First-principles data

Within optB88-vdW, the (010) surface of Ca1 Cu4 Ge4 La1 [#12] (thickness t = 8.4 Å) is found to have a density of states within about 0.2 eV of the Fermi energy of 0.441 states/eV per atom.
Within PET-OMAD-S (machine-learned potential), Al1 As2 Ga2 Sb1 [#44] is found to have a formation enthalpy of -0.2 eV per atom.